DFT results

Crystal, System, Method, Remark, Result
α-cristobalite SiO2(101) slab terminated by 4.9 single Si–OH groups per nm² of surface, "etch step (*O)3Ge(OH) + HCl(g) → (*O)3GeCl + H2O(g) (HCl replacing OH; Ge in place of the reacting Si atom), A_cell = 1.63 nm²", HSE06-D3(BJ)//r2SCAN+rVV10 with a ωB97M-V cluster correction, not checked against measurements, energy change on adsorption of the intact reactant (negative if bound) -0.34 eV; reaction energy ΔE_r (free reactants → free products) -0.15 eV; E(adsorbed products) − E(separated reactants) -0.49 eV; E_des of the gaseous product 0.35 eV
dimerized Si(100)-(2×1) with one terminal Si-H bond per dimer atom, "etch step (*Si)SiBr3 + HBr(g) → *SiH + SiBr4(g) (HBr breaking the last Si-Si back bond; once the site has reacted with 2 HBr), A_cell = 1.18 nm²", HSE06-D3(BJ)//r2SCAN+rVV10, not checked against measurements, energy change on adsorption of the intact reactant (negative if bound) -0.27 eV